FeCoB (space group No. 69)
functional: DFT-r2SCAN
largest atomic moment: 2.40 μB
size of the spin polarisation at Fermi level: 59 %
lead of parallel spins over the best other order: 102 meV per magnetic atom

zinc chromite (ZnCr2O4) (space group No. 227)
functional: DFT-r2SCAN
density: 5.38 g/cm³
energy above competing phases: -57 meV/atom
cohesive energy: 5.09 eV/atom
observed: density = 5.3 g/cm³ (cubic spinel, specific gravity)

wurtzite-derived Mg2PN3
functional: DFT-HSE06
calculated least direct gap: 5.80 eV
density: 3.13 g/cm³
energy above competing phases: -243 meV/atom

Co(SO4)F (space group No. 2)
functional: r2SCAN+rVV10
shear modulus: 35 GPa
Young's modulus: 87 GPa

C8N2F4 (space group No. 19)
functional: r2SCAN+rVV10
shear modulus: 5 GPa
Young's modulus: 14 GPa

Ga4GeSb2Te (space group No. 82), temperature: 300
functional: r2SCAN+rVV10
lattice thermal conductivity along c at 300 K by the Boltzmann equation in r2SCAN: 12.01 W/(m K)

FeCo5Ga2 (space group P4/mmm)
functional: Meep, on r2SCAN
wire-grid extinction ratio at 248 nm: 24.9 dB
wire-grid transmittance at 248 nm: 44 %

Ca2SnO4 (space group Pbam)
functional: DFT-HSE06
electronic permittivity: 3.48
lowest optical vibration at Γ: 107 cm⁻¹
highest vibration at Γ, with the longitudinal shift: 664 cm⁻¹

chalcopyrite MgGeSb2
functional: r2SCAN+rVV10
density: 4.55 g/cm³
energy above competing phases: 94 meV/atom
cohesive energy: 2.98 eV/atom

KNb2S4 (space group No. 44)
functional: DFT-r2SCAN
bulk modulus: 53 GPa

nickel orthotitanate (Ni2TiO4) (space group No. 65)
functional: DFT-r2SCAN
shear modulus: 76 GPa
Young's modulus: 194 GPa

Li6TeO6 (space group R-3)
functional: DFT-r2SCAN
density: 3.52 g/cm³
energy above competing phases: -37 meV/atom
cohesive energy: 4.17 eV/atom

TiMoN2 (space group No. 59)
functional: r2SCAN+DMFT at 600 K with no U on the anions, paramagnetic, from the conductivity under 0.5 eV
plasma energy of the conductivity under 0.5 eV by DMFT: 2.51 eV

Sc2InN (space group No. 194), (10-11) surface plane
functional: DFT-r2SCAN
surface energy: 1.36 J/m2

Ba2AlV2F11 (space group No. 145)
functional: r2SCAN+U
density: 4.57 g/cm³
energy above competing phases: 44 meV/atom

TiCu3 (space group No. 59), (100) surface plane
functional: DFT-r2SCAN
surface energy: 1.94 J/m2

Hf2Pd (space group No. 139), wavelength: 633, thickness: 10
functional: r2SCAN, from the optical spectrum
plasma energy of the free electrons: 4.80 eV

LiGa (space group No. 227)
functional: phonons alone in r2SCAN, at 300 K
mean free path of electrons at 300 K in r2SCAN, with any correction for spin-orbit coupling: 51.8 nm
phonon-limited resistivity at 300 K in r2SCAN, with any correction for spin-orbit coupling: 37.64 μΩ cm

DyIr2Si2 (space group No. 129)
functional: DFT-r2SCAN
phonon-limited resistivity at 300 K: 41.6 μΩ cm

LiTaO2 (space group No. 194), (0001) surface plane
functional: DFT-r2SCAN
ionization energy: 1.60 eV

YRh3In2 (space group No. 164)
functional: DFT-r2SCAN
volume: 17.5 Å³/atom

AgCrSnSe2S2 (space group No. 44)
functional: DFT-HSE06
calculated least direct gap: 0.83 eV

CsIn5S8 (space group C2/m)
functional: DFT-r2SCAN
density: 4.68 g/cm³
energy above competing phases: 1 meV/atom
cohesive energy: 3.49 eV/atom

murchisite (Cr5S6)
functional: DFT-r2SCAN
width of the hyperbolic range of photon energy: 0.00 eV
chroma C*: 2
lightness L*: 61
redness a*: 1
yellowness b*: 2
least plasma energy over polarisations: 1.69 eV